At the PET-OMAD-S (machine-learned potential) level, orthorhombic Ge4 La3 Sc1 Si4 [C222, no. 21] (remark: doubtful: the cell and its end members may not have kept one structure) shows a mixing energy relative to LaGeSi and ScGeSi in the I$\bar{4}$m2 structure of 16.79 meV per atom.